Computed values

Formula & Space group & System & Functional & Remark & Result \\
\hline
antiferrodistortive SrTiO$_3$ & - & pair made of Mg substituting for Ti and an O monovacancy, charge +1, spin 1/2, on the O site with 4 Sr and 2 Ti at a mean 2.49 Å, about C1 symmetry, nucleus: O with 2 Ti at 1.95 to 2.23 Å and 3 Sr at 2.63 to 2.89 Å, with the most spin, mean of 2 alike & r2SCAN on HSE06 geometries & this charge is never the stable one; some of the distortion may be the host's own; in a test radical the isotropic part was over 25% off the all-electron value & ¹⁷O Fermi contact term -63.4 MHz; ¹⁷O anisotropic hfi parameter (A∥ − a)/2 -66.7 MHz \\
gas-phase dissociation Ti(tBu)(OMe)3⁻ → Ti(OMe)3⁻ + tBu & - & - & ωB97M-V//ωB97X-D3(BJ) & not checked against measurements & E$_{diss}$ at 0 K 2.35 eV \\
wurtzite GaN & No. 186 & pair made of B substituting for Ga and Fe substituting for Ga, total spin moment of 5 μB in the 0 charge state and 4 μB in the -1 charge state & HSE06 + one-dimensional multiphonon theory & other routes probably dominate; such values missed their lab check badly, and real capture can be far faster & electron capture cross section by direct multiphonon emission at 300 K for the defect in charge state 0 4e-18 cm²; electron capture cross section by direct multiphonon emission at 150 K for the defect in charge state 0 5.7e-18 cm²; electron capture cross section by direct multiphonon emission at 450 K for the defect in charge state 0 3.1e-18 cm²; direct multiphonon electron capture coefficient at 300 K for the defect in charge state 0 1e-10 cm³/s; thermal activation energy of σ$_n$ near 300 K, electron capture at q = 0 -0.01 eV \\
bare Si0.5Ge0.5(100), with buckled dimers (p(2×2)) & - & one impact of a neutral 35 eV Ar atom, incident along the normal, on a line that passes 0.80 Å from Ge at the top and 1.81 Å from Ge 1.5 Å below the top, slab at 0 K, depths below the host's highest atom, negative above it & r2SCAN molecular dynamics & one trajectory, not a mean & distance from the projectile to the nearest atom at 29.5 fs 1.82 Å; distance from the projectile to the nearest atom at 37.5 fs 2.68 Å; distance from the projectile to the nearest atom at 60.6 fs 2.15 Å; distance from the projectile to the nearest atom at 102.7 fs 3.15 Å; distance from the projectile to the nearest atom at 135.7 fs 3.10 Å; distance from the projectile to the nearest atom at 182.9 fs 3.92 Å \\
adsorbate-free Rh(111) & - & surface Rh atom (bonded to 9 Rh, and to In of the adsorbate; 0.1 Å below the adsorbate-free surface's top heavy atom; one of 3 alike) beside intact adsorbed InCl3, areal coverage of 1.01 per square nanometer & r2SCAN+rVV10 & at best metastable, as a reacted form is lower & shortest Rh–Rh bond 2.59 Å; largest bonded Rh–Rh distance 2.78 Å; Rh–In bond length to the adsorbate 2.70 Å \\
4H-SiC & - & pair made of Al substituting for Si and F in an interstitial position, 4H polytype, charge 0, on the Si site with 4 C at 1.88 to 1.89 Å, atom: C with 1 F at 1.46 Å and 3 Si at 1.86 to 1.88 Å, 1.5 Å from the defect & r2SCAN & - & ground-state partial charge on carbon from Bader analysis -1.52 e; Bader charge difference Δq of C (defective minus pristine crystal) 1.21 e \\
Sr-Ge co-doped wurtzite AlN with 4.17% Sr and 4.17% Ge on the cation sites & - & zero stress, one Al$_{44}$Sr$_2$Ge$_2$N$_{48}$ SQS supercell, coherent switching path through the planar layered-hexagonal structure & LDA & the same calculation in r2SCAN+rVV10 missed its lab check; real films switch at far lower fields & E$_c$,int from the path's maximum slope, forward direction 31.0 MV/cm; E$_c$,int from the path's maximum slope, backward direction 31.6 MV/cm \\
Zn on the Si site at the (131) twin boundary in C54 TiSi$_2$ & - & 1 solute atom per 0.73 nm², axes chosen with a < b < c & PBEsol & not checked against measurements & change in Griffith work of interfacial separation per solute atom (Rice-Wang, negative if embrittling), solute at the energetically preferred site on either fracture surface -0.43 eV \\
AlN:Ca,Hf (16.7 and 16.7 cat%, respectively), layered hexagonal structure with the layers fixed flat & - & in-plane cell vectors of the wurtzite phase's (0001) plane scaled by -2% biaxial strain, one special quasi-random Al$_{32}$Ca$_8$Hf$_8$N$_{48}$ cell & r2SCAN+rVV10 & - & Bader charge of Al (average) 2.50 e; Bader charge of Ca (average) 1.38 e; Bader charge of Hf (average) 2.32 e; Bader charge of N (average) -2.28 e \\
missing O atom with added H near the Al$_2$O$_3$-on-As-terminated-GaAs(001) interface & - & in amorphous Al$_2$O$_3$, 1.8 Å from interface 1, where the upper (001) face of GaAs, terminated by As, meets Al$_2$O$_3$ & HSE06 & one site in one model; one charge is only metastable; its depth differs with its charge; this method missed its lab check & thermodynamic charge transition level ε(0/-1) referenced to the GaAs valence band maximum -0.33 eV \\
amorphous multicomponent oxide with In, Ga and Zn cations in a mole ratio of 1:2:1 & - & Ga atom (bonded to 5 O; 3.97 Å from the defect) at an O vacancy holding two H (charge 0; as two H on metals; the missing O was bonded to 2 Ga and 1 Zn; nearest metals Zn at 1.7 Å, Ga at 1.9 Å, Ga at 2.1 Å, Ga at 3.1 Å and Zn at 3.3 Å) & LAK on r2SCAN geometries & such values missed their lab check; a learned potential made the glass; the sign means little, as η is near 1 & ⁷¹Ga quadrupolar coupling constant C_Q -15.7 MHz \\
MgZnO$_2$ (magnesium zinc oxide) & No. 26 & Pb substituting for Zn, ordered phase of the alloy & HSE06 & a further charge may be stable & highest stable charge q 2 e; minimum stable charge q$_{min}$ 0.00 e \\
the aqueous oxidation of the Al-P bond of AlCl2(H2O)-PH2 (a cluster model of AlP) by H2O2 & - & 3 further explicit waters, etchant at 1 mol/L, multistep oxidation & ωB97M-V/C-PCM//B3LYP-D4 & this method missed its lab check; includes the metal's uptake of water; the metal may hold too few waters & Gibbs free energy of the reactant complex relative to the separated reactants at 25 °C -13.6 kJ mol⁻¹; Gibbs energy of the first transition state relative to the separated reactants, 3 H transfers, 25 °C 19.2 kJ mol⁻¹; Gibbs free energy of Int-1 referenced to reactants at infinite separation, bond whole, no new group besides water on the metal, T = 25 °C -82.7 kJ mol⁻¹; ΔG‡(TS2) with respect to the separated reactants for Al–O bond formation at 25 °C -50.2 kJ mol⁻¹; relative free energy of the bond-intact second intermediate bearing a new non-aqua ligand on the metal (25 °C, sum of isolated reactants set to zero) -69.8 kJ mol⁻¹; G(TS3, 2 H transfers) − ΣG(isolated reactants) at 25 °C -43.2 kJ mol⁻¹ \\
single-silanol-terminated (101) surface of α-cristobalite SiO$_2$ with a hydroxyl density of 4.9 nm⁻² & - & etch step (*NH)SiF2(CH3) + HF(g) → *NH2 + SiF3(CH3)(g) (HF breaking the last Si-N back bond), 1.63 nm² surface cell & HSE06-D3(BJ)//r2SCAN+rVV10 with a CCSD(T) cluster correction & not checked against measurements & E$_{ads}$ of the reactant (negative if bound) -0.40 eV; E(separated products) − E(separated reactants) -0.48 eV; reaction energy from separated reactants to adsorbed products -0.97 eV; desorption energy of the gas-phase product 0.49 eV \\
the reaction CH3CH2OH* → CH3CH2O* + H* on Mo(110) precovered with 1.1 PhMe per nm² & - & 1.75 nm² cell & r2SCAN+rVV10//rev-vdW-DF2 & the same calculation in rev-vdW-DF2 missed its lab check on clean surfaces' barriers; any barrier to entering the layer is left out & transition-state energy relative to the gas-phase reactant -0.76 eV \\
amorphous gallium-zinc oxide (1:5 Ga:Zn) & - & Ga atom (bonded to 4 O; 3.45 Å from the defect) at interstitial H (charge -1; as a hydroxyl; nearest metals Zn at 2.2 Å, Zn at 2.3 Å, Zn at 2.3 Å, Zn at 2.4 Å and Zn at 2.5 Å) & r2SCAN & such values missed their lab check; a learned potential made the glass; it may ionize in a larger cell; metals trap two of the electrons, and in HSE06 such forms are almost never as stable as charge +1 & ⁷¹Ga quadrupolar coupling constant C_Q -18.0 MHz; asymmetry parameter of the nuclear quadrupole interaction 0.86 \\